Calculated properties

When the homogeneous gas-phase protolytic reaction between Ti(OH)2Cl2 and H2O producing Ti(OH)3Cl and HCl is calculated with PBE0-D3(BJ)//ωB97X-D3(BJ) (remark: the same calculation in ωB97M-V missed its lab check on transition metals' reaction enthalpies), the reaction enthalpy at 298 K is 23.7 kJ/mol.
We ran r2SCAN+rVV10//rev-vdW-DF2 on TiF4 adsorbed on Al-terminated Al3Ti(110) precovered with 15.0 F per nm² (1.4 nm² cell) (remark: the same calculation in rev-vdW-DF2 missed its lab check on clean surfaces; the surface itself rearranges; an adsorbed state may be short-lived; the layer has a lower arrangement that the search missed; may include a further rebuilding of the surface) and found that its adsorption energy (negative if bound) is -0.47 eV.